Computed values

Compound; Space group; Case; Method; Result
ordered Ge2.5Si0.5N4; R-3m; -3.6% strain along the [1-100] axis, no transverse cell relaxation; r2SCAN; "⟨dNN⟩ 1.879 Å; shortest Ge nearest-neighbour distance 1.845 Å; maximum distance from Ge to its first-shell neighbors 1.979 Å"
Y2HfTiO7; C2/m; ordering with C2/m symmetry, 0% of pairs unlike; PBE; mean atomic volume 15.7 Å³/atom
Ba2SrZr3O9; Pmm2; -; MACE-MPA-0 (machine-learned potential); min. optical phonon freq. at Γ (imag. as negative) 51.43 1/cm
GaBP2; P3m1; (0001) biaxial strain, ε = +2%; PBEsol; calculated minimum direct band gap 0.800 eV
ordered CoNiSi0.5Ge1.5; Pm; -; PBE; electronic density of states near the Fermi level (within about 0.2 eV) 0.398 states/eV per atom
NaTi2Mn6O13; R-3; -; PBE+U; net magnetic moment μ 1.14 Bohr magnetons per atom
MgHgH3F; Amm2; -; PET-MAD-S 1.6 (machine-learned potential); min. optical phonon freq. at Γ (imag. as negative) -768.7 1/cm
CoAg; P-6m2; -; LAK; "electronic density of states near the Fermi level (within about 0.2 eV) 0.387 states/eV per atom; average vF 6.159 10⁵ m/s; electron spin polarization in an energy window around EF -41.21 %; maximum spin magnetic moment on a single atom 2.038 Bohr magnetons"